Simulation summary

## C10H9N3 [P-1], at 0.5 GPa
r2SCAN+D3(BJ) results
hole effective mass m_h* harmonically averaged over directions: 3.263 m_0

## K2ScTlBr6 [R3]
PBEsol results
remark: doubtful
hole effective mass m_h* harmonically averaged over directions: 1.564 m_0

## C8H8O2S2 [P-1]
HSE06+D3 results
remark: doubtful
hole effective mass m_h* harmonically averaged over directions: 3.198 m_0

## C7H5IO2 [P21]
r2SCAN+D3(BJ) results
remark: doubtful
hole effective mass m_h* harmonically averaged over directions: 1.950 m_0

## AsSeF [P63mc]
TASK results
hole effective mass m_h* harmonically averaged over directions: 1.153 m_0

## CsTlPdSe2 [Imm2]
HSE06 results
remark: doubtful
hole effective mass m_h* harmonically averaged over directions: 0.641 m_0

## Al2SeSCl2 [Pm]
rev-vdW-DF2 results
remark: doubtful
hole effective mass m_h* harmonically averaged over directions: 0.828 m_0

## C9H9ClO3 [P21], at 1 GPa
rVV10 results
hole effective mass m_h* harmonically averaged over directions: 2.215 m_0

## C16H22Br6F2N2Sn [P-1]
LDA results
remark: doubtful
hole effective mass m_h* harmonically averaged over directions: 3.875 m_0

## Se [P21]
HSE06+D3(BJ) results
remark: doubtful
hole effective mass m_h* harmonically averaged over directions: 0.437 m_0
measured: Se (trigonal, P3121): hole mass = 1.4 m_e (density-of-states)

## Ba2ScNbO6 [Amm2], -4.5% biaxial strain in the (010) plane
mBJ results
hole effective mass m_h* harmonically averaged over directions: 0.942 m_0

## As4GeS8 [F-43m], at 4.5 GPa
LAK results
hole effective mass m_h* harmonically averaged over directions: 0.634 m_0
median energy of optical excitations: 4.110 eV

## SnPbMg2Se2Te2 [P3m1], -1% (0001) biaxial strain
WC results
hole effective mass m_h* harmonically averaged over directions: 0.572 m_0
energy difference ΔE with respect to the unstrained lattice: 1.314 meV per atom
avg. in-plane stress (+ = tension): -0.693 GPa

## B5AlN4P2 [R3], +0.5% (0001) biaxial strain
TASK results
hole effective mass m_h* harmonically averaged over directions: 0.659 m_0

## C4H6N4O3S2 [P-1]
rVV10 results
remark: doubtful
hole effective mass m_h* harmonically averaged over directions: 5.553 m_0

## SnO [Cmce], at 2 GPa
rev-vdW-DF2 results
hole effective mass m_h* harmonically averaged over directions: 0.901 m_0